Computed values

compound; symmetry; system; functional; remark; frequency below which phonons contribute 50% of κL [THz]; phonon mean free path at 50% cumulative thermal conductivity [nm]
rutile GeO2; P42/mnm; Al interstitial, defects of charge +3 at 1×10²⁰ cm⁻³, 300 K, single-mode relaxation time approximation, no scattering by free electrons or holes; HSE06 (partly with r²SCAN force constants) + T-matrix and Boltzmann transport; "the same calculation in r2SCAN missed its lab check on dopants that give free carriers; the defect's scattering is probably a little low"; 3.3; 55
3C-SiC; F-43m; Ti on C's site, charge +1, 1 unpaired electron, Ti relaxed off the site, like an interstitial beside a vacancy, no free-carrier scattering, 1e20 defects/cm³, 300 K, relaxation-time approximation; HSE06 (partly with r²SCAN force constants) + T-matrix and Boltzmann transport; "the same calculation in r2SCAN missed its lab check on dopants that give free carriers; the defect's scattering is probably a little low; leaves out scattering by the defect's spin or reorientation; may not be converged in the phonon mesh; from a small supercell, whose images affect the defect strongly"; 1.9; 4100
zinc telluride (ZnTe); F-43m; vacancy on the Zn sublattice, defects of charge -2 at 1×10²⁰ cm⁻³, 300 K, single-mode relaxation time approximation, no scattering by free electrons or holes; HSE06 (partly with r²SCAN force constants) + T-matrix and Boltzmann transport; "the same calculation in r2SCAN missed its lab check on dopants that give free carriers; the defect's scattering is probably a little low; a lower structure may have been missed; this charge state may not be the stable one"; 0.88; 260
C; Fd-3m; Cr on a lattice site, q = -1, 1 unpaired spin, defect density 1e20 cm⁻³, RTA at 300 K without phonon-carrier scattering; r²SCAN + T-matrix and Boltzmann transport; "this method missed its lab check on dopants that give free carriers; leaves out scattering by the defect's spin or reorientation; rough, as its electronic state depends on the k-points"; 5.4; 710
zinc indium gallium oxide (ZnInGaO4); R3m; substitutional Be impurity at the Ga site, single-mode RTA at T = 300 K, ordered approximant, net defect charge +1 e, 1×10²⁶ defects/m³, e-ph scattering omitted; HSE06 (partly with r²SCAN force constants) + T-matrix and Boltzmann transport; "the same calculation in r2SCAN missed its lab check on dopants that give free carriers; the defect's scattering is probably a little low; the real, disordered material conducts heat much less well"; 1.3; 250
wurtzite ZnO; P63mc; substitutional Pb impurity at the Zn site, defect charge q = 0, n_def = 1 × 10^20 cm^-3, T = 300 K, RTA solution; PBEsol (partly with r²SCAN force constants) + T-matrix and Boltzmann transport; the same calculation in r2SCAN missed its lab check; 2.7; 38
alpha-Al2O3; R-3c; interstitial Mn, charge +3, 2 unpaired electrons, no free-carrier scattering, 1e20 defects/cm³, 300 K, relaxation-time approximation; HSE06 (partly with r²SCAN force constants) + T-matrix and Boltzmann transport; "the same calculation in r2SCAN missed its lab check on dopants that give free carriers; the defect's scattering is probably a little low; leaves out scattering by the defect's spin or reorientation"; 3.9; 65
zinc-blende AlAs; F-43m; Ta on Al's site, charge +2, no free-carrier scattering, 1e20 defects/cm³, 300 K, relaxation-time approximation; PBEsol (partly with r²SCAN force constants) + T-matrix and Boltzmann transport; "the same calculation in r2SCAN missed its lab check on dopants that give free carriers; the defect's scattering is probably a little low; from a small supercell, whose images affect the defect strongly"; 1.5; 78
cubic AlP; -; substitutional La impurity at the Al site, defect charge q = 0, n_def = 1 × 10^20 cm^-3, T = 300 K, RTA solution; r²SCAN + T-matrix and Boltzmann transport; this method missed its lab check; 4.3; 61
m-HfO2; -; substitutional Co impurity at the Hf site, charge state -2, 3 unpaired electrons, free-carrier scattering neglected, defect concentration 1 × 10²⁰ cm⁻³, T = 300 K, RTA; r²SCAN + T-matrix and Boltzmann transport; "this method missed its lab check on dopants that give free carriers; the defect's scattering is probably a little low; leaves out scattering by the defect's spin or reorientation; the host's anharmonic force constants fit less well than usual"; 2.2; 38
zinc-blende ZnSe; -; H interstitial, defects of charge +1 at 1×10²⁰ cm⁻³, 300 K, single-mode relaxation time approximation, no scattering by free electrons or holes; PBEsol (partly with r²SCAN force constants) + T-matrix and Boltzmann transport; "the same calculation in r2SCAN missed its lab check on dopants that give free carriers; the defect's scattering is probably a little low; rough, as an atom is too loosely held to be harmonic"; 1.5; 57
diamond-cubic Ge; Fd-3m; Co on Ge's site, neutral, 1 unpaired electron, 1e20 defects/cm³, 300 K, relaxation-time approximation; PBEsol (partly with r²SCAN force constants) + T-matrix and Boltzmann transport; "the same calculation in r2SCAN missed its lab check; leaves out scattering by the defect's spin or reorientation; from a small supercell, whose images affect the defect strongly; the host's gap nearly or wholly closes in this functional; sensitive to a small gap between the defect's levels"; 0.99; 570